Simulation summary

## CsCl-type ThTe(110)/chalcopyrite MgGeAs₂(100)
r2SCAN+rVV10 with HSE06 band edges results
remark: this method failed a lab check: a barrier's change between two metals on one substrate
Φ_Bn: 0.90 eV
Φ_Bp: 0.62 eV

## a-Y₂O₃–1L MoS₂ interface
r2SCAN results
remark: a learned potential made the glass; this method failed its lab check
dielectric layer mass density: 4.997 g/cm3
ε_inf (insulator): 3.810

## film of orthorhombic AlInN₂(110) [wurtzite (10-10)] on olivine-type Ca₂GeO₄(100)
r2SCAN+rVV10 results
separation work: 2.09 J m-2
minimum interfacial distance: 1.91 Å
interfacial dipole: 2.47 eV

## film of rhombohedral Sr₃P₂O₈(01-12) on orthorhombic CaTiO₃(100)
r2SCAN+rVV10 results
separation work: 1.30 J m-2
minimum interfacial distance: 2.32 Å
interfacial dipole: -0.34 eV